| compound | symmetry | functional | remark | bulk modulus [GPa] |
|---|---|---|---|---|
| trigonal Mg$_{6}$IrPd$_{2}$ | P-3m1 | SevenNet-l3i5 (machine-learned potential) | - | 74 |
| monoclinic Ca$_{4}$LaY$_{3}$Ir$_{4}$Zn$_{4}$ | C2 | SevenNet-l3i5 (machine-learned potential) | - | 64 |
| tetragonal ordered Hf$_{0.5}$Ti$_{0.5}$In$_{0.5}$Al$_{0.5}$ | I4/mmm | DFT-r2SCAN | - | 111 |
| trigonal RbCdSbBr6 | P312, #149 | DFT-r2SCAN | - | 13 |
| CsKPdH4 | I-4m2 | PET-MAD-S 1.6 (machine-learned potential) | - | 14 |
| trigonal ordered Ga$_{0.5}$Al$_{1.5}$NP | P3m1 | DFT-PBEsol | - | 114 |
| tetragonal CoNiAl | I4$_{1}$md | MACE-MPA-0 (machine-learned potential) | - | 155 |
| Pd2Au5Hg2 | C2/m | PET-OMAD-S (machine-learned potential) | - | 151 |
| tetragonal MgAl$_{2}$Se$_{4}$ | I-42m | DFT-HSE06 | - | 40 |
| orthorhombic V$_{5}$Al | Cmmm | DFT-HSE06 | - | 186 |
| La3BiS2 | P-3m1 | PET-OMAD-S (machine-learned potential) | - | 65 |
| cubic Fe$_{4}$PtPd | F-43m | DFT-PBEsol | - | 214 |
| Fe3Ni5 | Cmmm | EAM (force field) | - | 149 |
| TaAu5 | P4/mmm | DFT-PBEsol | - | 184 |
| cubic Nb$_{8}$Mn$_{5}$Fe$_{3}$ | Pm-3m | SevenNet-l3i5 (machine-learned potential) | - | 190 |
| orthorhombic KPbBr$_{3}$ | Cmcm | PET-MAD-S 1.6 (machine-learned potential) | - | 20 |
| orthorhombic Pd$_{8}$Ga$_{2}$Ge | Immm | DFT-PBEsol | - | 175 |
| Ti8Ta4CoNi3 | I4/mmm | MACE-MPA-0 (machine-learned potential) | - | 154 |
| hexagonal RuCo$_{4}$Cu$_{9}$ | P-6m2 | DFT-r2SCAN | doubtful | 178 |
| orthorhombic MoNi$_{5}$ | Cmmm | PET-OMat-S (machine-learned potential) | - | 211 |
| tetragonal ScAgAs$_{2}$ | P4/nmm | DFT-PBEsol | - | 99 |
| orthorhombic CaCu$_{2}$SiSe$_{4}$ | I222 | PET-OMat-S+D3(BJ) (machine-learned potential) | - | 49 |
| orthorhombic ordered In$_{0.25}$Al$_{0.75}$As$_{0.5}$P$_{0.5}$ | Pmm2 | DFT-PBEsol | - | 74 |
| monoclinic Ba$_{5}$Bi$_{2}$O$_{2}$ | C2/m | MACE-MPA-0 (machine-learned potential) | - | 26 |
| Rb2Al2Se3S | P1 | DFT-PBEsol | - | 16 |
| double perovskite NaBa$_{2}$O$_{6}$I | - | DFT-PBEsol | - | 85 |
| tetragonal Ru$_{2}$CuO$_{6}$ | P4$_{2}$/mnm | DFT-PBEsol | - | 226 |
| A15 V$_{3}$Ni | - | DFT-r2SCAN | - | 215 |
| orthorhombic HfZr$_{2}$AlN | Cmcm | DFT-r2SCAN | - | 150 |
| rhombohedral TaRh$_{3}$ | R-3m | DFT-PBEsol | - | 294 |
| orthorhombic Sc$_{3}$GaO | Cmcm | SevenNet-l3i5 (machine-learned potential) | - | 91 |
| Ca3Ag7Zn2 | R-3m | MACE-MPA-0 (machine-learned potential) | - | 50 |